Simulation summary

## chalcopyrite LiInSe2
GGA-PBEsol results
calculated energy gap: 1.59 eV
experiment: LiInSe2 (Pna21): band gap = 2.83 eV (298 K)

## PbSiGe2 in P-4m2, P222 configuration
optB88-vdW results
D(E) averaged from about 0.4 eV below to about 0.4 eV above E_F: 0.131 states/eV per atom

## NiAs-type IrSn in P63/mmc, +4.5% uniaxial deformation along [1-100], cell otherwise fixed
GGA-PBEsol results
D(E) averaged from about 0.2 eV below to about 0.2 eV above E_F: 0.497 states/eV per atom
average Fermi velocity: 6.293 10⁵ m/s

## rutile TiO2, under uniaxial strain of -0.8% in the [001] direction
r²SCAN results
remark: doubtful
electron band mass: 0.87 m₀
experiment: unstrained TiO2 (anatase, I41/amd): electron mass = 1 m_e (smallest effective mass, slightly oxygen-deficient)

## LaScAlN3 in P3m1
r²SCAN results
heat of formation: -1.44 eV/atom

## L10 PdFe in P4/mmm
GGA-PBEsol results
D(E) averaged from about 0.2 eV below to about 0.2 eV above E_F: 0.638 states/eV per atom
average Fermi velocity: 4.895 10⁵ m/s
spin polarisation in the vicinity of the Fermi level: -57.59 %
polycrystalline shear modulus in the Voigt-Reuss-Hill approximation: 89.60 GPa
Young's modulus (Voigt–Reuss–Hill average): 233.4 GPa
elastic constant C11: 364.9 GPa

## Ag2V2O3Se3 in R3, under an applied pressure of 4 GPa
GGA-PBE results
remark: doubtful
max. atomic spin moment m_s: 0.871 μ_B

## WMoS2Se2 in P-6m2, +3% (0001) biaxial strain, out-of-plane dimension fixed
PET-OMAD-S+D3(BJ) (machine-learned potential) results
strain-induced change in total energy: 26.26 meV atom⁻¹
mean in-plane stress σ_∥ (positive = tensile): 7.558 GPa

## Pb2TiNbO6 in P4/mmm, -1.5% biaxial strain in the (001) plane
GGA-PBE results
length of lattice vector a: 3.970 Å
unit-cell edge length c: 8.153 Å
ρ_calc: 8.416 g/cc
average nearest-neighbor distance: 2.144 Å
min. Ti–1NN distance: 1.985 Å
maximum first-shell bond length around titanium: 2.027 Å

## SnSrHf2O6 in P4/mmm
GGA-PBEsol results
ρ_calc: 7.865 g/cc
average nearest-neighbor distance: 2.224 Å
length of lattice vector a: 4.113 Å
unit-cell edge length c: 8.230 Å
average of the 12 shortest interatomic distances from the Sn site: 2.928 Å

## SnSi5C6 in P3m1, under an applied pressure of 10 GPa
GGA-PBEsol results
length of lattice vector a: 3.111 Å
unit-cell edge length c: 15.36 Å
ρ_calc: 4.273 g/cc
average nearest-neighbor distance: 1.873 Å
min. C–1NN distance: 1.817 Å
maximum first-shell bond length around carbon: 2.022 Å

## LaZn2 in P6/mmm, under an applied pressure of 3 GPa
GGA-PBEsol results
D(E) averaged from about 0.2 eV below to about 0.2 eV above E_F: 0.727 states/eV per atom
average Fermi velocity: 4.502 10⁵ m/s